SbTe (space group P-3m1) by r2SCAN+rVV10 → average volume per atom 32.4 Å³/atom